Computed values

crystal, symmetry, system, functional, incorporated Li content x (atoms/f.u.)
ScVO₂(SeO₃)₂, "P2₁/c, no. 14", element: Li, the filling of voids (a learned potential's choice of filling), 1